Calculated properties

fluorinated β-Ga2O3(010), 2.9/nm² terminal F and 8.7/nm² bridging F, surface Ga atom (bonded to 2 O and 2 F, and to 2 Cl of the adsorbate; 0.9 Å below the adsorbate-free surface's top heavy atom) beside reacted HfCl4 (split into Cl3Hf (on F and Ga) and Cl (on Ga)), surface coverage 0.73 nm⁻² by r2SCAN+rVV10 (remark: the surface is metastable, as it has a lower form; other products may be lower) => Ga-O bond length (min) 1.89 Å, maximum Ga–O bond length 1.92 Å, Ga-F bond length (min) 1.94 Å, maximum Ga–F bond length 2.00 Å, minimum Ga–Cl bond distance to the adsorbed species 2.45 Å, d_max(Ga–Cl_ads) 2.57 Å